Formula & System & Functional & Remark & Result \\
\hline
gaseous WO(OH)⁺ & cation of: hydroxooxotungsten & ωB97M-V//ωB97X-D3(BJ) & - & spin multiplicity of the ground state 3 \\
gaseous Cr(CO)5 & - & ωB97M-V//PBE0-D3(BJ) & - & ground-state spin multiplicity 1 \\
gaseous ScMe⁻ & anion of: methylscandium & ωB97M-V//ωB97X-D3(BJ) & - & spin multiplicity of the ground state 2 \\
gaseous AsHMe⁺ & cation of: hydrido(methyl)arsenic & ωB97M-V//ωB97X-D3(BJ) & - & spin multiplicity of the ground state 1 \\
gaseous Mo(C2H4)(CO) & name: carbonyl(ethylene)molybdenum & ωB97M-V//ωB97X-D3(BJ) & a ground state's spin is unsure & spin multiplicity of the ground state 5 \\
gaseous CrH⁺ & cation of: chromium monohydride & ωB97M-V//ωB97X-D3(BJ) & - & spin multiplicity of the ground state 5 \\
gaseous TiS & name: titanium monosulfide & ωB97M-V//ωB97X-D3(BJ) & - & spin multiplicity of the ground state 3 \\
gaseous RuO(chd)(CO)2 & chd: 1,3-cyclohexadiene & ωB97M-V//ωB97X-D3(BJ) & a species has a lower, rearranged form & ground-state spin multiplicity 1 \\
gaseous Ru(tBu-amd)2(CO)2 & tBu-amd: N,N'-di-tert-butylacetamidinato & ωB97M-V//PBE0-D3(BJ) & - & ground-state spin multiplicity 1 \\
gaseous MoMeCl2⁻ & anion of: dichloro(methyl)molybdenum & ωB97M-V//ωB97X-D3(BJ) & - & spin multiplicity of the ground state 5 \\
gaseous MoOCl2 & - & ωB97M-V//PBE0-D3(BJ) & - & ground-state spin multiplicity 3 \\
gaseous Mo(iPr-amd)3 & iPr-amd: N,N'-diisopropylacetamidinato & ωB97M-V//PBE0-D3(BJ) & - & ground-state spin multiplicity 4 \\